First-principles data

Within r²SCAN, SnSeS (Imma) is found to have a volume of 25 Å³ per atom.